First-principles data

Compound	Space group	Case	measured	Method	Remark	Electron band mass [m_0]
Ba2TiPbO6	Amm2	-	-	PBEsol	-	0.58
O4SiSn	#12	-1% (100) biaxial strain	-	PBEsol	-	0.56
Al4As3P	#215	-	-	PBE	-	0.31
W2S3Se	-	sheet	-	LDA	doubtful	0.43
GeO6Si2	#21	-	-	PBEsol	-	0.54
silicon dioxide	#198	-1.2% [110] uniaxial strain	SiO2 (amorphous): electron mass = 0.5 m_e (film, tunnelling effective mass, thermally grown thin oxide, Fowler-Nordheim tunnelling)	PBEsol	-	0.55
ThTi2O6	C2/m	+1% uniaxial strain along [001]	-	LAK	doubtful	2.03
As4IKO6	#191	+0.5% (0001) biaxial strain	-	PBE	-	0.37